Calculated properties

C4H4Cl2 [P-1], pressurized to 4.5 GPa by HSE06+D3 -> cell length a 3.692 Å, b-axis length 5.085 Å, cell parameter along the c axis 11.50 Å, calculated density 1.911 g/cm³, ⟨d_NN⟩ 1.203 Å, distance from hydrogen to the closest atom in its first coordination shell 1.077 Å
CdHg3Te4 [I-42m], under biaxial strain of -1% in the (100) plane by DFT-HSE06 -> calculated direct band gap 0.293 eV, ΔE vs. the undeformed cell 1.147 meV/atom, average of the two in-plane principal stresses (tension taken as positive) -0.488 GPa
TaWSSe3 [P-3m1] by r2SCAN+D3(BJ) -> cell length a 3.338 Å, cell parameter along the c axis 25.67 Å, calculated density 8.495 g/cm³, ⟨d_NN⟩ 2.520 Å, distance from tungsten to the closest atom in its first coordination shell 2.437 Å, longest W–neighbour distance in the first coordination sphere 2.544 Å
SrGa2 [P6/mmm] by DFT-PBEsol -> cell length a 4.290 Å, cell parameter along the c axis 4.705 Å, calculated density 5.029 g/cm³, ⟨d_NN⟩ 2.790 Å; vs experiment: a = 4.344, c = 4.732 Å (AlB2 type)